At the PBE+D3(BJ) level, Cd3HgSe2S2 (Pm) (remark: doubtful: it includes the strain energy of another functional's geometry) shows a Cd3HgSe4–Cd3HgS4 mixing energy (Pm endmembers as reference) of 3.153 meV per atom.
At the PBEsol level, a Vac_Al (q = 0) center in Sc2InAlO6 (R3) (vs. pure elements, 40 atoms/cell) shows a formation energy of 12.50 eV.
At the PBE level, Cs4HFI2 (Cmmm) shows a bulk modulus B0 of 9 GPa.
According to GFN1-xTB (tight binding), Si4Ge3C (P3m1) has a near-Fermi-level density of states (DOS, window half-width ≈ 0.4 eV) of 0.069 states/eV per atom and a SiC–SiGe mixing energy (P63mc endmembers as reference) of 174.0 meV per atom.
At the RPBE level, a Si_Al center in TlAlF4 (I4/mcm) (1 of 4 replaced) shows a theoretical width of the largest electronic gap close to EF of 3.889 eV and a theoretical E_LUMO − E_HOMO of 0.000 eV.
According to PBE, Sc2GaN3 (Immm) has an atomic volume of 11.0 Å^3/atom.
According to r2SCAN, the (010) face of ordered Zr0.5Hf0.5Si (P21/m) (5.6 Å thick film) (remark: doubtful: it includes the strain energy of another functional's geometry) has a surface energy γ of 1.88 J m-2.
According to LDA, ordered In0.75Ga0.25N (Pm) (remark: doubtful: it includes the strain energy of another functional's geometry) has a heat of formation of -0.31 eV per atom.
At the PET-MAD-S 1.6 (machine-learned potential) level, the (010) face of HfMoAs4 (Cm) (10.1 Å thick film) shows a surface energy γ of 1.54 J m-2.
According to LDA, the (100) face of PtNiGeSi (Pmn21) (3.5 Å thick film) has an E_vac − EF of 5.00 eV.
At the r2SCAN level, CdHg2Zn3Se3Te3 (P31m) shows an atomic volume of 28.8 Å^3/atom.
According to HSE06@PBE, the (10-10) face of Al5GaN6 (P31m) (14.1 Å thick film) has a theoretical Eg of 4.24 eV.